First-principles data

[DFT-r2SCAN] orthorhombic ZnSiN₂ (space group Pna2₁, No. 33), Fe-for-Si substitution, doped with 25% iron: a-axis length = 5.315 Å, b lattice parameter = 6.257 Å, lattice constant c = 5.084 Å, doped-site bond distance d_avg, averaged over the 4 nearest neighbours = 1.890 Å, relative change in volume per atom = 2.841 %
[DFT-r2SCAN] TaRh8 (space group I4/mmm): a-axis length = 8.151 Å, lattice constant c = 3.834 Å, ρ = 13.09 g/cc, mean nearest-neighbor separation = 2.699 Å, minimum atomic pair distance r_min = 2.686 Å